(101) surface of α-cristobalite SiO$_{2}$ with a single-silanol density of 4.9 nm⁻², Al atom (in AlCl3HHfO2; bonded to 2 O, and to 2 O of the surface) of the adsorbed product of the step Al-O-H* + HfCl4 → Al-O-HfCl3* + HCl (earlier: AlMe3 monomer binds at O-H and loses Me as CH4, then H2O replaces the grafted group's Me with OH, releasing CH4 (twice)), θ = 0.61 nm⁻²
functional: r2SCAN ΔSCF on r2SCAN+rVV10 geometries
remark: not checked against measurements; the product may have lower forms
core-level Al 2p3/2 binding-energy shift (relative to Al bonded to 3 C in gaseous AlMe3): 0.90 eV
initial-state part of the Al 2p3/2 shift (relative to Al bonded to 3 C in gaseous AlMe3): 1.39 eV
final-state (screening) part of the Al 2p3/2 shift (relative to Al bonded to 3 C in gaseous AlMe3): -0.49 eV